Calculated properties

Calculations on the magnesium-lithium pair (Mg_Si–Li_i) in low quartz (SiO2) (charge 0, spin 1/2, about C1 symmetry, nucleus: O with 2 Si at 1.60 to 1.63 Å, 2.53 Å from the atom with the most spin) with DD-PBE0 on HSE06 geometries yield a ¹⁷O A_iso of -10.4 MHz, a ¹⁷O dipolar hyperfine coupling T (A∥ = a_iso + 2T) of -6.85 MHz, an e²qQ/h for ¹⁷O of -5.18 MHz and an atomic spin population (Voronoi partitioning) of 0.033 electrons.
Calculations on Ir(acac)3* → Ir(CH3C(O)CHC(CH2)O)(acac)2* + H* on Ir(100) (acac: acetylacetonate) with optB88-vdW//rev-vdW-DF2 (remark: the same calculation in rev-vdW-DF2 missed its lab check) yield an Ea from the adsorbed reactant of 0.75 eV and an Ea,app (from the gas-phase reactant) of -2.38 eV.
Calculations on the hafnium-magnesium pair (Hf_Al–Mg_Al) in AlN (ground-state structure at each charge state q) with HSE06 (remark: not checked against measurements) yield a (0/-1) charge transition level above the VBM at -1.5% hydrostatic volume change of 5.381 eV, a (0/-1) charge transition level above the VBM at +1.5% hydrostatic volume change of 5.301 eV, a defect level E(0/-1) − Ev, (001) biaxial strain of -2% of 5.511 eV, a defect level E(0/-1) − Ev, (001) biaxial strain of +2% of 5.150 eV, a (0/-1) charge transition level above the VBM at -1% strain under uniaxial stress along [100], most favorable defect orientation of 5.378 eV and a (0/-1) charge transition level above the VBM at +1% strain under uniaxial stress along [100], most favorable defect orientation of 5.312 eV.
Calculations on an O atom (bonded to C, and to Pt of the surface) of intact adsorbed acetic acid on bare Pt(111) surface (surface concentration Γ = 0.94 nm⁻²) with r2SCAN ΔSCF on r2SCAN+rVV10 geometries (remark: not checked against measurements) yield an O 1s binding energy shift relative to O bonded to C in gas-phase AcOH (work function of the adsorbate-free surface added) of -0.56 eV, an O 1s BE shift, initial-state part (adsorbate-free surface WF added, reference: O bonded to C in gas-phase AcOH) of 2.61 eV and an O 1s BE shift due to final-state effects, referenced to O bound to C in AcOH vapor (WF of the adsorbate-free surface added to the BE) of -3.17 eV.
With PBEsol ΔSCF on r2SCAN+rVV10 geometries, we obtain for a surface Hf atom (bonded to 6 O, and to Co of the adsorbate; 1.1 Å below the adsorbate-free surface's top heavy atom) beside intact adsorbed CoCp(CO)2 on clean monoclinic HfO2(001) surface (surface concentration Γ = 0.95 nm⁻²) (remark: its lab check passed, but had no case like this; the surface is metastable, as it has a lower form; a bond of the surface opens; less sure, as electrons probably drifted into a level that the hole pulls down; less sure for a transition metal in a compound) a Hf 4f7/2 CLS relative to the substrate component of -0.20 eV.
With rev-vdW-DF2//r2SCAN+rVV10, we obtain for Br-adsorbed Al(100) (θ = 9.4 Br/nm², initially adsorbate-free surface) (1.27 nm² supercell) (remark: a rebuilt layer, which a real surface needn't reach; r2SCAN+rVV10 missed its lab check on level shifts) a Φ of 5.48 eV and a modification-induced work function change, ΔΦ of 1.04 eV.
With r2SCAN+rVV10 + harmonic transition-state theory on rescaled r2SCAN geometries and vibrations, we obtain for Ar migration by the interstitial mechanism in TaN (P-6m2) (at rest Ar takes a site of N and pushes that atom out, in the fastest direction, along [001], under 1 bar of Ar, as if the solution stayed dilute and no compound formed) (remark: not checked against measurements; the small cell strains the interstitial, raising its energy; a lower, broken-up form of the interstitial isn't counted; the small cell strains the saddle, raising its energy; a lower path may have been missed; reaching this path from the most stable site may cost more) a base-10 logarithm of the permeability in atoms per meter per second at 100 °C of -251.1, a base-10 logarithm of the permeability in atoms per meter per second at 400 °C of -132.5 and a base-10 logarithm of the permeability in atoms per meter per second at 800 °C of -77.5.
With r2SCAN, we obtain for S trapped at a vacancy of W in WN (Pm-3m) (S next to 3 W and 3 N, host N displaced off the lattice sites) (remark: not checked against measurements; the lowest interstitial has a host atom off its site, which may take a high barrier to reach; in the undisturbed crystal it would dissolve less, bind to vacancies more strongly and perhaps move faster) a binding energy Eb between the vacancy and the S interstitial (zero-point vibrations omitted, positive if binding is favourable) of 3.57 eV and an E_bind(S_i–vacancy) incl. ZPE (attraction positive) of 3.58 eV.
With RPBE on rescaled PBEsol geometries, we obtain for a freestanding [111]-oriented nanowire, 0.83 nm in diameter, of Co (#225) (31-atom repeat unit, axial transport at 300 K) (remark: not checked against measurements; a lower magnetic state may have been missed) a ballistic conductance of 4.07 G₀, an area-specific ballistic conductance G_bal/A of 0.559 ×10¹⁵ S/m², a ballistic conductance per unit area normalised by its bulk value of 0.359, a (σ/τ)/(σ/τ)_bulk at equal constant τ of 0.285 and a ratio of majority-spin to total ballistic conductance of 45 %.
With HSE06, we obtain for Hf on Si's site next to a vacancy of N in beta-Si3N4 (P63/m) (charge 0, spin 1/2, on the N site with 3 Si at a mean 1.73 Å, about Cs symmetry, nucleus: N with 3 Si at 1.72 to 1.75 Å, 3.52 Å from the atom with the most spin, mean of 2 alike) a principal component of A(¹⁴N) with the smallest absolute value of 9.63 MHz, a ¹⁴N HFC principal value Aii (second largest in magnitude) of 9.77 MHz, a ¹⁴N hyperfine A-tensor eigenvalue with the largest absolute value of 16.2 MHz and a core spin-polarisation contribution to the ¹⁴N Fermi contact term of -1.85 MHz.
With HSE06 on r2SCAN geometries, we obtain for an O atom (bonded to 2 Ga and 2 Zn; 3.86 Å from the defect) at an O vacancy holding two H (charge 0; as two H on metals; the missing O was bonded to 3 In and 1 Zn; nearest metals Zn at 2.3 Å, In at 2.3 Å, In at 2.4 Å, In at 2.5 Å and In at 3.0 Å) in amorphous In-Ga-Zn oxide (In:Ga:Zn = 1:3:6) (remark: such values missed their lab check; a learned potential made the glass) a ¹⁷O NMR quadrupolar coupling parameter C_Q of -1.81 MHz.
With ωB97M-V on a saddle from the learned potential OrbMol-v2, we obtain for the gas-phase oxidative addition Ru(CH3)Cp(CO) + CH4 → RuH(CH3)2Cp(CO) (remark: not checked against measurements; DFT didn't confirm this saddle) a TS electronic energy relative to the isolated reactants (singlet surface, step 1 of 2) of -10.6 kJ mol⁻¹.
With PBEsol, we obtain for polar o-HfO2 co-doped on the cation sublattice with Ba (3.12%) and W (3.12%) (cell and ions relaxed to zero stress, single Hf30BaWO64 SQS cell, single-domain state, 1 along the long axis, 3 along P measured from the fluorite phase) (remark: not checked against measurements) a d33 of -2.4 pm/V, a d31 of -5.6 pm/V, a d32 of -1.1 pm/V, a d15 of -3.3 pm/V, a d24 of 8.8 pm/V and a d33,f (clamped film, along c) of -4.45 pm/V.
With r2SCAN+rVV10//rev-vdW-DF2, we obtain for the reaction MoH2Cp2* + O* → MoH2(Cp)* + cyclo[CH(O)CHCHCHCH]* on Mo(321) precovered with 10.8 O per nm² (supercell area of 1.67 nm²) (remark: the same calculation in rev-vdW-DF2 missed its lab check on clean surfaces' barriers; an adsorbate's ring lies on the surface, and has nearly left its metal; an adsorbed state may be short-lived; it may split as it lands; the barrier may be far too high, as the path may not begin at the reactant's lowest pose; the layer rearranges into a higher form than its reference, and a lower one may exist; the barrier may be too low, as DFT didn't follow the whole path; DFT didn't follow the whole path) an activation energy relative to the separately adsorbed reactants of 3.10 eV.
Calculations on an O atom (bonded to 3 Ti at 2.20 to 2.27 Å and 2 Zr at 2.30 to 2.37 Å; 3.0 Å from the defect's centre; 1.4 Å outside the electrode's outer plane that the polarization points away from) at N on O's site (1.3 Å outside the electrode's outer plane that the polarization points away from) in a stack of orthorhombic Hf0.5Zr0.5O2 between TiN(111) electrodes with 5.6 more O per nm² with PBEsol ΔSCF on r2SCAN geometries (remark: atoms' shifts narrowly missed their lab check; one small model of the interface; the oxide has a head-to-head domain wall; the oxide's binding energies are probably too high) yield an O 1s CEBE (zero at EF, scale calibrated to one measured line) of 531.42 eV.
With r2SCAN+rVV10, we obtain for an adsorbed Sb monomer at a type-B step (triangular microfacet) on Ru(0001) (remark: this method missed its lab check on barriers; the slab's magnetism may be an artefact) an Ea for hopping on the upper terrace of 0.248 eV, a step-descent barrier by hopping, from the upper step edge of 0.665 eV and an Ehrlich–Schwoebel barrier for hopping (step-descent saddle energy minus terrace saddle energy) of 0.513 eV.
Calculations on the reaction CH3NCH2* → CH3N* + CH2* on Co/Si-terminated CoSi2(110) with optB88-vdW//rev-vdW-DF2 (remark: not checked against measurements) yield a reaction energy relative to isolated adsorbed species, without coadsorbate interactions of -0.73 eV.
Calculations on atomic H adsorbed as a layer on the Si-terminated (021) face of ZrSi2 (axes c < a < b, 9.8 H atoms/nm²) with rev-vdW-DF2 (remark: this method missed its lab check on pure metals) yield a mean adsorption energy per H atom relative to gaseous ½ H2, negative if exothermic of -0.19 eV.
Calculations on gaseous SnCl4(NHMe2) (name: tetrachloro(dimethylamine)tin) with G0W0@ωB97X-D3(BJ)//ωB97X-D3(BJ) (remark: not checked against measurements) yield a negative of the energy of occupied level 8 relative to vacuum, counted from the highest, degenerate levels grouped of 14.5 eV, a negative of the energy of occupied level 9 relative to vacuum, counted from the highest, degenerate levels grouped of 14.9 eV, a negative of the energy of occupied level 10 relative to vacuum, counted from the highest, degenerate levels grouped of 15.3 eV, a negative of the energy of occupied level 11 relative to vacuum, counted from the highest, degenerate levels grouped of 16.4 eV, a negative of the energy of occupied level 12 relative to vacuum, counted from the highest, degenerate levels grouped of 16.6 eV and a negative of the energy of occupied level 13 relative to vacuum, counted from the highest, degenerate levels grouped of 17.7 eV.
Calculations on an ordered monolayer of the sulfonic acid C18H38O3S (R-SO3H → RSO3* + H*, R = octadecyl, H* on a surface anion) on bare rutile GeO2(110) (3.74 molecules per nm², 2 per cell) with rev-vdW-DF2 (remark: sensitive to the slab's thickness) yield a number of tail bonds in the gauche conformation of 0 per cell, an average number of molecule–surface bonds of 1.5 per molecule and a mean d(O_mol–Ge_surf) of 2.00 Å.
Calculations on an In atom (bonded to 5 O; 2.79 Å from the defect) at an O vacancy holding two H (charge +2; as one H on metal and a hydroxyl; the missing O was bonded to 3 In; nearest metals In at 2.1 Å, In at 2.1 Å, In at 2.2 Å, In at 3.0 Å and In at 3.5 Å) in amorphous 4:1:1 indium-gallium-zinc oxide with r2SCAN (remark: not checked against measurements; a learned potential made the glass; the structure isn't a minimum in HSE06; without the cell's charged background, about 0.2 eV higher per unit of positive charge; with the core hole its sign may differ) yield an In 1s binding energy shift in the initial-state approximation, relative to the In mean in the pristine film of 0.85 eV and an initial-state In 1s core-level binding energy shift relative to the same atom in the defect-free structure of 0.40 eV.
With HSE06 on r2SCAN geometries, we obtain for an O atom (bonded to 2 In and 1 Ga; 3.33 Å from the defect) at interstitial H (charge -1; as H on metal; nearest metals Ga at 1.7 Å, In at 2.3 Å, Ga at 2.9 Å, Ga at 3.2 Å and In at 3.3 Å) in amorphous In-Ga-O with In:Ga = 3:1 (remark: such values missed their lab check; a learned potential made the glass; usually not the lowest form at this charge) a ¹⁷O NMR quadrupolar coupling parameter C_Q of 4.79 MHz.
Calculations on an O atom (bonded to 2 In and 1 Ga; 3.02 Å from the defect) at an O vacancy holding one H (charge -1; as H on metal; the missing O was bonded to 2 In, 1 Ga and 1 Zn; nearest metals Zn at 1.9 Å, In at 2.3 Å, In at 2.3 Å, Ga at 2.5 Å and In at 3.4 Å) in amorphous 1:2:1 indium-gallium-zinc oxide with r2SCAN (remark: not checked against measurements; a learned potential made the glass; it may ionize in a larger cell; metals trap two of the electrons, and in HSE06 such forms are almost never as stable as charge +1; without the cell's charged background, about 0.2 eV higher per unit of positive charge; with the core hole its sign may differ) yield an O 1s binding energy shift in the initial-state approximation, relative to the O mean in the pristine film of -0.52 eV and an initial-state O 1s core-level binding energy shift relative to the same atom in the defect-free structure of -0.26 eV.
With r2SCAN, we obtain for an O atom (bonded to 3 Ga; 3.90 Å from the defect) at an O vacancy (charge +2; the missing O was bonded to 3 Ga; nearest metals Ga at 1.6 Å, Ga at 2.0 Å, Ga at 2.1 Å, Ga at 3.6 Å and Ga at 3.6 Å) in a-Ga2O3 (remark: such values missed their lab check; a learned potential made the glass; includes a lasting rearrangement of the glass) a ¹⁷O NMR quadrupolar coupling parameter C_Q of 2.90 MHz and a ηQ of 0.08.
Calculations on a Ga atom (in C4H10Ga; bonded to 2 C, and to 2 Cl of the surface) of reacted GaEt3 (split into C4H10ClGa (with Cl from the slab, on Cl) and C2H5 (on Ge)) on Cl:Si0.5Ge0.5(100)-(2×1) with both atoms of every dimer singly Cl-terminated (surface concentration Γ = 0.82 nm⁻²) with HSE06 ΔSCF on r2SCAN+rVV10 geometries (remark: its lab check passed, but had no case like this; one random arrangement of the alloy; its calibration, in a metal, may not carry over; other products may be lower) yield a binding energy Eb of the gallium 2p3/2 level with respect to the vacuum level of the surface without adsorbates (calibrated to one measured line) of 1122.87 eV.
Calculations on the reaction NiCl2(g) + HCHO(g) → Ni(s) + CO(g) + 2 HCl(g) with RPBE//rev-vdW-DF2 (remark: this method missed its lab check, putting depositions too far uphill) yield a reaction energy from total electronic energies of -0.61 eV, a Gibbs free energy change at 200 °C for gaseous reactants and products each at 1 bar of -1.24 eV, a Gibbs free energy change at 300 °C for gaseous reactants and products each at 1 bar of -1.34 eV and a Gibbs free energy change at 400 °C for gaseous reactants and products each at 1 bar of -1.44 eV.
With HSE06, we obtain for O interstitial near the interface of SiO2 on the (0001) and (000-1) faces of 4H-SiC, model 3 (Si-face (0001) 4H-SiC/a-SiO2 interface 1, 1.0 Å on the SiO2 side, bonded to 2 Si in the 0 state and to 2 Si in the -2 state) (remark: one site in one model; one charge is only metastable; its rebonding leaves an atom further out short of a bond; the defect moves or rebonds away from this site; this method missed its lab check; includes rebonding) a vertical (-1 → 0) level relative to the valence band maximum of 4H-SiC of 0.45 eV, a relaxation energy after the vertical transition from charge -1 to 0 of 3.87 eV and a configuration-coordinate difference ΔQ between the 0 and -1 charge states of 6.6 amu^½ Å.
Calculations on Si-H bond oxidation by H2SO5 in water, with the Si(OSiH3)3-H cluster representing silicon's native oxide (3 extra waters included explicitly, relative to the preassociated etchant at 1 M, multistep oxidation path) with PBE0-D3(BJ)/SMD//B3LYP-D4 (remark: this method missed its lab check) yield a ΔG‡ at 25 °C (maximum rise in G from the reactants or any prior minimum) of 108.2 kJ mol⁻¹ and a log10 of the pseudo-first-order Eyring rate constant per bond in s⁻¹ at 25 °C and 1 mol/L preassociated etchant of -6.2.
Calculations on a metal–ferroelectric–metal stack (P4mm BaTiO3 (001) film, VN (001) electrodes, short-circuited) (16 cation planes thick, ending in TiO2 below and BaO above, rock-salt VN strained to fit the film, abrupt single-domain model, polarized away from the top interface, planes counted from the interface that the polarization points away from) with r2SCAN+rVV10 (remark: not checked against measurements) yield a layer-resolved out-of-plane cation–anion polar shift (cation layer 7) of 0.14 Å, a layer-resolved out-of-plane cation–anion polar shift (cation layer 8) of 0.16 Å, a layer-resolved out-of-plane cation–anion polar shift (cation layer 9) of 0.13 Å, a layer-resolved out-of-plane cation–anion polar shift (cation layer 10) of 0.14 Å, a layer-resolved out-of-plane cation–anion polar shift (cation layer 11) of 0.12 Å and a layer-resolved out-of-plane cation–anion polar shift (cation layer 12) of 0.13 Å.
Calculations on substitutional manganese on the silicon site in sinoite (Si2N2O) (charge -1, spin 2, about C1 symmetry, nucleus: Si with 1 O at 1.64 Å and 3 N at 1.68 to 1.74 Å, 3.0 Å from the atom with the most spin) with PBEsol on HSE06 geometries (remark: the isotropic part lacks core polarization) yield an A_iso(²⁹Si) of -5.10 MHz and a ²⁹Si anisotropic hyperfine parameter b (with A∥ = a + 2b) of -0.57 MHz.
With PBEsol on rescaled r2SCAN geometries, we obtain for a freestanding [100]-oriented nanowire, 1.65 nm in diameter, of NbAs (#109) (42-atom Nb21As21 repeat unit, axial transport at 300 K) (remark: not checked against measurements; partly reconstructed from the ideal cut; its moments gain little, and may vanish with more k-points) a ballistic conductance of 7.24 G₀, an area-specific ballistic conductance G_bal/A of 0.266 ×10¹⁵ S/m², a ballistic conductance per unit area normalised by its bulk value of 4.89, a (σ/τ)/(σ/τ)_bulk at equal constant τ of 1.54 and a ratio of majority-spin to total ballistic conductance of 48 %.
Calculations on vacancy-assisted cobalt migration in IrO2 (#136) (on the Ir sublattice, in a pair with one Ir vacancy) with PBEsol on r2SCAN geometries (remark: not checked against measurements) yield a binding energy of the solute–vacancy pair (positive values mean binding) of 0.00 eV.